First-principles data

Formula, System, Theory, Remark, "Change in ionisation energy from the bare film (from the bulk band edge, mean of both faces) [eV]"
a free-standing (100) film of 6 cation layers cut from antipolar orthorhombic (Pbca) Hf0.5Zr0.5O2, "indexed on a 10.0 × 5.2 × 5.1 Å cell, Hf and Zr in alternate planes, with 1 HF taken up on each face per 27 Å² cell", one-shot HSE06 on r²SCAN+rVV10 orbitals and geometries, not checked against measurements; the bare film is only metastable; sensitive to the arrangement of H, 0.40
"substrate-free ZrO2 film with a thickness of 6 cation layers, cut parallel to the (010) plane of the polar Pca21 crystal", "polar along c, each face carrying 2 HCl per 27 Å² surface cell", HSE06 on r²SCAN+rVV10 geometries, not checked against measurements; the bare film is only metastable; sensitive to the arrangement of H, 1.12